Computed values

B3LYP-D4/C-PCM gives the third transition state in the aqueous cleavage of the Si-Si bond of Si(OSiH3)2(SiH3)-SiH3 (a cluster model of silicon under its native oxide) by HF2⁻ (3 further explicit waters, etchant at 1 mol/L, associative path; at this point: 2 H transfers) a Si-Si distance (bond to the leaving group) of 4.093 Å and a magnitude of the imaginary frequency of 293 cm-1.
DFT (r2SCAN) gives an O atom (bonded to 1 In, 2 Ga and 1 Zn; 3.65 Å from the defect) at interstitial H (charge +1; as a hydroxyl; nearest metals Ga at 2.3 Å, Ga at 2.7 Å, Zn at 2.7 Å, In at 2.8 Å and Zn at 3.0 Å) in amorphous InGaZnO4 (cooled at 270 K/ps) (remark: not checked against measurements; a learned potential made the glass; without the cell's charged background, about 0.2 eV higher per unit of positive charge; with the core hole its sign may differ) an initial-state O 1s binding-energy shift (relative to its element's mean in the defect-free film) of -0.28 eV and an initial-state O 1s binding-energy shift (relative to the same atom without the defect) of 0.06 eV.
RPBE//r2SCAN+rVV10 predicts that the etch step F2(g) → F (on a further Ge and a further Ge) + F (on its neighbour Si), with the surface's Ge-Ge parted (the first reaction of F2 near the Ge-Si back bond of (*Si)2GeF2; once the site has reacted with 1 F2) on Si0.5Ge0.5(100)-(2×1), with one F on each dimer atom (at a site where one Ge atom starts bonded to F at 1.72, F at 1.77, Si at 2.39, Si at 2.40 Å, 1.22 nm² cell) (remark: not checked against measurements; one random arrangement of the alloy) has an adsorption energy before reaction (negative if bound) of 0.18 eV and a reaction energy (from the separated reactants to the product) of -4.48 eV.
B2GP-PLYP-D3(BJ)//ωB97X-D3(BJ) predicts that the gas-phase dissociative electron attachment e⁻ + AlMe2(O2CH) → AlMe2 + O2CH⁻ (remark: not checked against measurements) has a thermochemical threshold energy at 0 K of 2.52 eV.
LDA on r2SCAN+rVV10 geometries predicts that 180° domain wall on (100) in ferroelectric orthorhombic Pca2_1 HfO2 with Ti substituted for Hf at the wall (with the tetragonal pattern reversed and the polar layers in register, charge 0, defect at (0, 0, 0) of the non-polar parent's cell, one defect per 51 Å² of wall, wall moving with oxygen crossing the cation plane) (remark: not checked against measurements) has a barrier for the wall to step through the defect (easier direction) of 0.063 eV, a barrier for the wall to step through the defect (harder direction) of 0.157 eV, a highest overall climb for the wall to pass the defect (easier direction) of 0.240 eV, a highest overall climb for the wall to pass the defect (harder direction) of 0.247 eV and a barrier for the same area of wall without the defect of 0.124 eV.
DFT (r2SCAN) gives an O atom (bonded to 4 In; 2.88 Å from the defect) at interstitial H (charge +1; as a hydroxyl; nearest metals In at 2.6 Å, In at 2.7 Å, In at 2.8 Å, Ga at 3.0 Å and In at 3.2 Å) in In-Ga-Zn oxide (amorphous, 10:1:1 metal atomic ratio) (remark: such values missed their lab check; a learned potential made the glass) a quadrupole coupling C_Q of ¹⁷O of 3.25 MHz and a field-gradient asymmetry η of 0.27.
ωB97X-D3(BJ) gives gaseous Cu(PF3) (name: (trifluorophosphine)copper) a Hirshfeld charge on the Cu atom of -0.07 e, a Hirshfeld charge on the trifluorophosphine ligand of 0.07 e, a Hirshfeld spin population on the Cu atom of 0.89 and a Hirshfeld spin population on the trifluorophosphine ligand of 0.11.
r2SCAN+rVV10 predicts that layered hexagonal Al0.75Sc0.25N doped with 8.33 cat% Y, held flat (on a wurtzite-phase (0001) template at -2% epitaxial strain, single quasirandom Al32Sc12Y4N48 supercell) (remark: the same calculation in HSE06 missed its lab check) has a calculated band gap (counting any defect levels) of 1.97 eV.
DFT (r2SCAN) predicts that an In atom (neighbours O at 2.11, 2.12, 2.16, 2.16 and 2.21 Å; nearest metal Zn at 3.12 Å; 3.65 Å from the defect) at an O vacancy holding one H (charge 0; as H on metal; the missing O was bonded to 3 In and 1 Ga; nearest metals Ga at 2.2 Å, In at 2.4 Å, In at 2.5 Å, In at 2.6 Å and Zn at 3.1 Å) in In-Ga-Zn oxide (amorphous, 1:2:1 metal atomic ratio) (remark: a learned potential made the glass; it may ionize in a larger cell; this form is never the stable one in HSE06) has a net s spin on the atom (in its PAW sphere) of 0.003 electrons, a net p spin on the atom (in its PAW sphere) of 0.000 electrons and a net d spin on the atom (in its PAW sphere) of 0.000 electrons.
r2SCAN+rVV10 predicts that an m-Hf0.5Zr0.5O2 (110) slab in vacuum (P21/c, 6 cation layers) (Hf and Zr ordered on alternating planes, unpassivated) (remark: not checked against measurements) has a surface energy (mean of both faces) of 1.79 J/m2, an energy relative to the bulk monoclinic (P21/c) phase of 711.9 meV per cation, an energy of the crystal that it was cut from relative to the bulk monoclinic (P21/c) phase of 0.4 meV per cation and a magnitude of the difference between its faces' vacuum levels of 0.01 eV.
r2SCAN with semicore states predicts that an O atom (bonded to 4 Zn at 1.90 to 2.00 Å) in amorphous In-Zn oxide (In:Zn = 1:2) (defect-free, quenched sample 1) (remark: such values missed their lab check; a learned potential made the glass) has a quadrupole coupling C_Q of ¹⁷O of -1.77 MHz.
r2SCAN-D4//ωB97X-D3(BJ) gives dissociative attachment (e + TeBr → Te⁻ + Br, gas phase) (remark: not checked against measurements) a thermochemical threshold energy at 0 K of 0.41 eV.